First-principles data

When BaPtBiO6 [P-31m, trigonal] is calculated with r2SCAN (remark: doubtful), the ΔE vs. P312 order is 12.67 meV per atom.

When KMoOsO6 [P-31m, trigonal] is calculated with PBEsol (remark: doubtful), the ΔE vs. P312 order is -30.95 meV per atom.

When CsMnVF6 [P-31m, trigonal] is calculated with LDA (remark: doubtful: it includes the strain energy of another functional's geometry), the ΔE vs. P312 order is 36.92 meV per atom.

When LaIrSbO6 [P-31c, trigonal] is calculated with MS1 (remark: doubtful: it includes the strain energy of another functional's geometry), the ΔE vs. P312 order is 0.169 meV per atom.

We ran N12 on SrRuTeO6 [P-31m, trigonal] and found that its ΔE vs. P312 order is 122.1 meV per atom.

We ran WC on CsCaBiBr6 [P-31m] (remark: doubtful: it includes the strain energy of another functional's geometry) and found that its ΔE vs. P312 order is 60.69 meV per atom.

When HfPtVS6 [P-31c, trigonal] is calculated with PET-OMat-S (machine-learned potential) (remark: doubtful: it includes the strain energy of another functional's geometry), the ΔE vs. P312 order is -0.999 meV per atom.

When NaLiCuF6 [P-31m, trigonal] is calculated with N12 (remark: doubtful: it includes the strain energy of another functional's geometry), the ΔE vs. P312 order is 186.0 meV per atom.

When CdGeTeO6 [P-31m, trigonal] is calculated with MS0 (remark: doubtful: it includes the strain energy of another functional's geometry), the ΔE vs. P312 order is 217.2 meV per atom.

We ran AM05 on LaPtSbO6 [P-31m] (remark: doubtful: it includes the strain energy of another functional's geometry) and found that its ΔE vs. P312 order is 48.39 meV per atom.

We ran r2SCAN0 on TlMgSbBr6 [P-31m, trigonal] (remark: doubtful: it includes the strain energy of another functional's geometry) and found that its ΔE vs. P312 order is 42.29 meV per atom.

When Na2TeF6 [P-31c, trigonal] is calculated with LDA, the ΔE vs. P312 order is -1.972 meV per atom.

We ran vdW-DF-cx on YZrSbO6 [P-31m] (remark: doubtful: it includes the strain energy of another functional's geometry) and found that its ΔE vs. P312 order is -5.866 meV per atom.

When PtZrSnSe6 [P-31m] is calculated with HSE06 (remark: doubtful: it includes the strain energy of another functional's geometry), the ΔE vs. P312 order is -48.15 meV per atom.

We ran PET-OMat-S (machine-learned potential) on HfZrMoS6 [P-31m, trigonal] (remark: doubtful: it includes the strain energy of another functional's geometry) and found that its ΔE vs. P312 order is -4.211 meV per atom.

We ran N12-SX on KNiRhCl6 [P-31c] (remark: doubtful: it includes the strain energy of another functional's geometry) and found that its ΔE vs. P312 order is -0.158 meV per atom.

When RbLiPtF6 [P-31c] is calculated with HSEsol+SOC (remark: doubtful: it includes the strain energy of another functional's geometry), the ΔE vs. P312 order is 0.021 meV per atom.

We ran TM on LaSnSbO6 [P-31c, trigonal] and found that its ΔE vs. P312 order is -0.484 meV per atom.

When HfSnPtS6 [P-31m] is calculated with LDA (remark: doubtful: it includes the strain energy of another functional's geometry), the ΔE vs. P312 order is -52.78 meV per atom.

We ran MACE-MPA-0 (machine-learned potential) on MnPdPtO6 [P-31c] (remark: doubtful: it includes the strain energy of another functional's geometry) and found that its ΔE vs. P312 order is 0.633 meV per atom.

We ran HSE06 on CsMnFeCl6 [P-31c] (remark: not the ground state; doubtful: it includes the strain energy of another functional's geometry) and found that its ΔE vs. P312 order is -0.081 meV per atom.

When RbCrVCl6 [P-31m, trigonal] is calculated with HSE06 (remark: doubtful: it includes the strain energy of another functional's geometry), the ΔE vs. P312 order is -7.711 meV per atom.

When RbCuInF6 [P-31c, trigonal] is calculated with r2SCAN (remark: doubtful), the ΔE vs. P312 order is -0.347 meV per atom.

We ran HSE06 on CsGeBiI6 [P-31m, trigonal] and found that its ΔE vs. P312 order is 55.61 meV per atom.

When IrCoPbO6 [P-31c] is calculated with vdW-DF-cx (remark: doubtful: it includes the strain energy of another functional's geometry), the ΔE vs. P312 order is 0.129 meV per atom.

When CsYMnCl6 [P-31m, trigonal] is calculated with PBEsol+SOC (remark: doubtful: it includes the strain energy of another functional's geometry), the ΔE vs. P312 order is 71.08 meV per atom.

When CuPdAu7 [P-31c, trigonal] is calculated with TM (remark: doubtful: it includes the strain energy of another functional's geometry), the ΔE vs. P312 order is 2.308 meV per atom.

We ran WC on RbCoGaF6 [P-31c, trigonal] (remark: doubtful: it includes the strain energy of another functional's geometry) and found that its ΔE vs. P312 order is -0.064 meV per atom.